We ran DFT-HSE06 on Cu$_2$HgGeTe$_3$S (Cm, No. 8) and found that its computed minimum direct band gap is 0.49 eV and its computed SOC-corrected band gap is 0.25 eV.

We ran DFT-r2SCAN on ScAl (Cmcm, No. 63) and found that its bulk modulus B$_0$ is 79 GPa.

We ran G0W0 with spin-orbit coupling on MgHgSeS (R3m) and found that its computed E$_{gap}$ is 1.39 eV.

We ran r²SCAN+rVV10 on La$_4$Sb$_3$Cl (I4/mmm, No. 139) and found that its V/N is 32.8 A^3/atom.